Calculated properties

formula	symmetry	functional	result
LaFeGa6	P4/mmm	r²SCAN	ρλ along the worst axis 25.6 ×10⁻¹⁶ Ω m²
Fe5Zn3	Pmm2	r²SCAN	ρλ along the worst axis 14.2 ×10⁻¹⁶ Ω m²; spin polarisation of the current 86 %
BaGeP	Pmma	r2SCAN+rVV10	ρλ along the worst axis 45.4 ×10⁻¹⁶ Ω m²
Lu3Pt4	R-3	r²SCAN	ρλ along the worst axis 26.0 ×10⁻¹⁶ Ω m²
Ta<sub>2</sub>Pd<sub>9</sub>Zn	P4/mmm	r²SCAN	ρλ along the worst axis 59.2 ×10⁻¹⁶ Ω m²
ScIrSi	P-62m	r²SCAN	ρλ along the worst axis 63.4 ×10⁻¹⁶ Ω m²
Mg<sub>3</sub>Ge<sub>2</sub>	P4<sub>3</sub>2<sub>1</sub>2	r²SCAN	ρλ along the worst axis 34.2 ×10⁻¹⁶ Ω m²
La2Ru2Ge2B	C2/m	r²SCAN	ρλ along the worst axis 39.6 ×10⁻¹⁶ Ω m²
Sc<sub>8</sub>SnS<sub>4</sub>	I4/m	r²SCAN	ρλ along the worst axis 65.6 ×10⁻¹⁶ Ω m²
LaPt<sub>2</sub>Cu	R-3m	r²SCAN	ρλ along the worst axis 31.1 ×10⁻¹⁶ Ω m²
V<sub>4</sub>Fe<sub>5</sub>Al	P4/mmm	r²SCAN	ρλ along the worst axis 681 ×10⁻¹⁶ Ω m²
Mg<sub>8</sub>Cu<sub>2</sub>Ag	C2/m	r²SCAN	ρλ along the worst axis 13.6 ×10⁻¹⁶ Ω m²